Calculated properties

DFT-r2SCAN run on Ge1 Li1 Se1 (R-3m, No. 166) finished: formation energy from the elements = -0.76 eV atom⁻¹
r2SCAN+rVV10 run on Se3 Sr1 (Pc, No. 7) finished: formation energy from the elements = -1.15 eV atom⁻¹